Crystal  System  Theory  Remark  Result
wurtzite Ga0.75Sc0.25N containing 2.08 at.% indium relative to total cations  stress-free, one quasi-random Ga35Sc12InN48 cell, lowest unconstrained path found for polarization reversal in 48 formula units  r²SCAN  not checked against measurements  ferroelectric switching barrier 91.0 meV per formula unit
clean Ge(100)-p(2×2) surface with asymmetric dimers  F atom (bonded to Ge of the surface; F-surface Ge 1.76 Å) of reacted XeF2 (split into Xe (with no bond to the surface) and 2 × F (on Ge)), coverage 0.78 per nm²  HSE06 ΔSCF on r²SCAN+rVV10 geometries  its lab check passed, but had no case like this; other products may be lower  F 1s BE (vs. E_vac of the adsorbate-free surface, one-point calibration to experiment) 688.84 eV